DFT results

According to r²SCAN, against HSE06's band edges, Li<sub>Cd</sub> in CdSe<sub>4</sub>Zn<sub>3</sub> (space group P-43m) has an acceptor CTL w.r.t. VBM of 0.16 eV and a depth of the deepest CTL from the closest band edge of 0.16 eV.
According to r²SCAN, against HSE06's band edges, Ni on Ga's site in wurtzite GaN (space group P63mc) has an acceptor CTL w.r.t. VBM of 2.11 eV and a depth of the deepest CTL from the closest band edge of 1.08 eV.
According to r²SCAN, against HSE06's band edges, Sc<sub>Zr</sub> in N<sub>2</sub>OZr<sub>2</sub> (space group C2/m) has an acceptor CTL w.r.t. VBM of 0.26 eV and a depth of the deepest CTL from the closest band edge of 0.26 eV.
At the r²SCAN, against HSE06's band edges level, Mg<sub>Ga</sub> in beta-gallium(III) oxide shows an acceptor CTL w.r.t. VBM of 1.30 eV and a depth of the deepest CTL from the closest band edge of 1.30 eV.